First-principles data

## Ni2YSi2 (space group I4/mmm), +2.25% biaxial strain in the (001) plane, other dimensions held
DFT-PBEsol results
density of states within about 0.2 eV of the Fermi level: 0.597 states/eV per atom
energy relative to the unstrained cell: 14.10 meV/atom
mean in-plane stress, positive in tension: 6.651 GPa

## Ca4NaAsO3 (space group P-6m2)
DFT-r2SCAN results
density: 2.427 g/cm³
mean distance to the nearest neighbour: 2.361 Å
lattice constant a: 7.406 Å
lattice constant c: 4.411 Å
mean distance from the Na site to its 12 nearest neighbours: 3.089 Å

## Mo2WNbS8 (space group P3m1), +0.75% biaxial strain in the (0001) plane
PBE+D3(BJ) results
strain normal to the (0001) plane: -0.212 %

## ordered CdSe0.5Te0.5 (space group P-4m2), +3% biaxial strain in the (001) plane
WC results
volume: 31.3 Å³ per atom

## Pb2SnTiO6 (space group P4/mmm)
DFT-PBEsol results
volume: 12.8 Å³ per atom

## CoPtNi2Si4 (space group P21/m), +1.6% biaxial strain in the (001) plane
revTPSS results
calculated band gap: 0.00 eV

## MoWN2Br2 (space group P-6m2), at 5 GPa
DFT (LDA) results
density of states within about 0.2 eV of the Fermi level: 0.581 states/eV per atom

## ordered Hf0.5Ti0.5Si (space group R-3m)
DFT-PBE results
remark: doubtful: it includes the strain energy of another functional's geometry
formation energy: -0.51 eV per atom